First-principles data

* monoclinic CdK2Br2Cl2 (space group #12): GGA-PBEsol (remark: doubtful: the cell and its end members may not have kept one structure) energy relative to the composition-weighted average of K2CdBr4 and K2CdCl4 in their C2/m forms 2.242 meV per atom